First-principles data

| Crystal | Space group | Case | Theory | Remark | Quadrupole coupling eQVzz/h of ¹²¹Sb [MHz] |
|---|---|---|---|---|---|
| rutile SnO2 | P4_2/mnm | antimony substituting for tin adjacent to the tin vacancy, charge -2, spin 1/2, about C1 symmetry, nucleus: Sb with 6 O at 1.88 to 2.07 Å, part of the defect, 5.11 Å from the atom with the most spin | DD-PBE0 on HSE06 geometries | not fully relaxed; the sign means little, as η is near 1 | -137 |